DFT results

formula	symmetry	case	method	remark	substitution energy [eV]
Sc2FeIr5B2	P4/mbm	C substituting for B, 1 in 8	SevenNet-0 (machine-learned potential)	-	2.05
MoPd12Sn3	P4/mmm	Sb substituting for Sn (site 1 of 2), 1 in 6	DFT (PBEsol)	-	0.70
rhombohedral Hf₂Zr₃C₂N₃	R3m	phosphorus atom occupying a carbon lattice site (next to 3 Hf and 3 Zr), 1 of 8 replaced	mBEEF	doubtful: it includes the strain energy of another functional's geometry	1.35
triclinic Sc₆SbAs₃S₂	P1̄	yttrium atom occupying a scandium lattice site (next to 3 As, 2 S and 1 Sb), 1 of 18 replaced	DFT (PBEsol)	-	-0.24
orthorhombic ordered Sn₀.₅Ge₀.₅O₂	Cmmm	boron atom occupying a germanium lattice site, 1 of 8 replaced	DFT (r2SCAN)	-	2.74
Ti2CN	P3m1	Mn substituting for Ti (site 6 of 6), 1 in 24	DFT (PBEsol)	-	3.61
orthorhombic Zr₄BN₂	Cmcm	fluorine atom occupying a nitrogen lattice site, 1 of 12 replaced	DFT (r2SCAN)	-	0.11
tetragonal Rh₂CuAl	P4/mmm	mercury atom occupying an aluminum lattice site, 1 of 8 replaced	r2SCAN+SOC	-	3.21
rhombohedral Zr₄NbNi₅Sn₅	R3m	cadmium atom occupying a tin lattice site (site 5 of 5), 1 of 15 replaced	rev-vdW-DF2	doubtful: it includes the strain energy of another functional's geometry	1.21
orthorhombic Ca₂SnO₄	Pbam	silicon atom occupying a tin lattice site, 1 of 4 replaced	DFT (PBEsol)	-	-2.03
Y5Ge3	P63/mcm	Mg substituting for Ge, 1 in 12	MACE-MPA-0 (machine-learned potential)	-	2.70
monoclinic Zr₃Ir₂NiZn₂Ga	Cm	hafnium atom occupying a zirconium lattice site (site 1 of 2), 1 of 9 replaced	DFT (r2SCAN)	-	0.04
Mg3Au2In	Pmc21	Zn substituting for In, 1 in 4	r2SCAN+SOC	doubtful: it includes the strain energy of another functional's geometry	0.24
trigonal TaNbCAs	P3̄m1	tin atom occupying an arsenic lattice site, 1 of 8 replaced	r2SCAN+SOC	-	1.86
monoclinic TaNb₂N₃	P2₁/m	hydrogen atom occupying a nitrogen lattice site (next to 2 Nb and 4 Ta), 1 of 12 replaced	PET-OMat-S (machine-learned potential)	-	2.23
rhombohedral double perovskite Ba₂BiTaO₆	-	cesium atom occupying a barium lattice site, 1 of 8 replaced	hybrid DFT (HSE06)	doubtful: it includes the strain energy of another functional's geometry	4.13
Si5C7	Pmm2	P substituting for Si (site 4 of 5), 1 in 20	PET-OMAD-S (machine-learned potential)	-	1.18
hexagonal Hf₂S	P6₃/mmc	vanadium atom occupying a hafnium lattice site, 1 of 16 replaced	DFT (PBEsol)	-	1.38
triclinic Hf₂ZrS₄Se₂	P1	antimony atom occupying a zirconium lattice site, 1 of 4 replaced	r2SCAN+D3(BJ)	-	4.98
hexagonal CaIrO₃	P6₃22	antimony atom occupying an iridium lattice site, 1 of 6 replaced	DFT-LDA	doubtful: it includes the strain energy of another functional's geometry	-0.71
rhombohedral PtPdGe₄	R3̄m	silver atom occupying a platinum lattice site, 1 of 4 replaced	DFT (r2SCAN)	-	2.14
ZnCN2	C2	Se substituting for N, 1 in 16	PET-OMat-S (machine-learned potential)	-	2.07
orthorhombic Ca₂AgZn₃Sn₄	C222	lead atom occupying a tin lattice site (site 2 of 3), 1 of 12 replaced	r2SCAN+SOC	doubtful: it includes the strain energy of another functional's geometry	0.20
orthorhombic Hf₆Zr₂CN₇	Pmmm	phosphorus atom occupying a nitrogen lattice site (site 5 of 5), 1 of 14 replaced	DFT (PBEsol)	-	3.38